DFT (PBEsol) run on Si diffusion along the Σ5 (310)[001] symmetric tilt grain boundary in fcc Cu (remark: the same calculation in r2SCAN missed its lab check) finished: relative stability of substitutional Si (energy above the lowest-energy Si state there) = 0.00 eV, ΔE(Si_Cu–V_Cu) vs. the lowest-energy Si configuration there = 0.57 eV, interstitial or interstitialcy Si defect energy, with the most stable Si state there as zero = 0.21 eV